Simulation summary

At the r²SCAN+rVV10//rev-vdW-DF2 level, the step 1,3-cyclohexadiene* → cyclo[CH₂CHCHCHCHCH]* + H* on Rh(111) bearing a precoverage of 3.0 PF₃ per nm² (1.01 nm² cell, chd: 1,3-cyclohexadiene) (remark: the same calculation in rev-vdW-DF2 missed its lab check on clean surfaces' barriers; the saddle is mainly another motion than the bond's breaking; the slab's lower magnetic state isn't used) shows an E_a from the adsorbed reactant of 0.36 eV.